When rhombohedral ordered ScIn0.5Ga0.5Se3 (R3) is calculated with MACE-MPA-0 (machine-learned potential), the enthalpy of formation is -1.01 eV per atom.